DFT results

crystal; symmetry; functional; remark; energy of mixing ΔE_mix (reference states: Cu2O and Cu2Se, both in space group Pn-3m) [meV atom⁻¹]
Cu4SeO; P-43m, No. 215; hybrid DFT (HSE06); doubtful: the cell and its end members may not have kept one structure; -1.390
Cu8Se3O; F-43m, No. 216; MACE-MPA-0+D3(BJ) (machine-learned potential); doubtful: the cell and its end members may not have kept one structure; 90.61
Cu8SeO3; F-43m, No. 216; r2SCAN+D4; doubtful: the cell and its end members may not have kept one structure; 103.8